* CoNiAl2 [I4/mmm], (100) surface, 10.1 Å film: EAM (force field) surface energy σ 2.37 J m-2